Calculated properties

r2SCAN+rVV10 run on Na2Pd3Ge in R-3m, (10-11) surface, another cut finished: surface energy γ = 1.09 J m⁻²
r2SCAN run on O3-NaScO2 in R-3m finished: mass per unit volume = 3.58 g/cm^3, decomposition energy (negative if stable) = -197 meV atom⁻¹, cohesive energy of the solid = 5.81 eV atom⁻¹
VASP (mBJ) run on 10 µm thick 2H-C layer doped at 1 × 10¹⁶ cm⁻³ finished: V_BR = 1930 V, v_drift of electrons at breakdown = 1.45 10⁷ cm/s
r2SCAN+rVV10 run on Zr₂Sn₂S₇ in R3̄m finished: heat of formation = -1.17 eV atom⁻¹
LDA run on NdNi₄In in F4̄3m, compare: mixture (remark: 4f levels left out) finished: volume V calculated within the local density approximation (LDA) = 14.05 Å^3/atom, formation energy in the local density approximation = -0.345 eV atom⁻¹
r2SCAN run on hafnium disilicide (HfSi₂) in Fddd, (311) face finished: electron work function = 4.06 eV [experiment: HfSi2 (Cmcm): work function 4.51 eV (298 K)]
r2SCAN run on Nb4CuSn2Si in I4/mcm finished: heat of formation = -0.38 eV atom⁻¹
r2SCAN run on Ba₂Ca₂Ti₂O₇(O₂) in Pc finished: total magnetic moment per atom = 0.00 μB per atom
r2SCAN run on TiPt₈ in I4/mmm finished: mass per unit volume = 19.59 g/cm^3, cohesive energy of the solid = 6.06 eV atom⁻¹, electronic DOS g(E_F) = 0.97 per eV per atom
r2SCAN run on Rh₂In₂Pb in P3̄m1 finished: mass per unit volume = 10.68 g/cm^3, cohesive energy of the solid = 3.98 eV atom⁻¹, electronic DOS g(E_F) = 0.531 per eV per atom
r2SCAN+rVV10 run on Ca3AsN in Pnma finished: heat of formation = -1.33 eV atom⁻¹
r2SCAN run on CuBe₂O₂F in Cmc2₁ finished: STH level depth = 1.38 eV, E_ST (hole) = 0.57 eV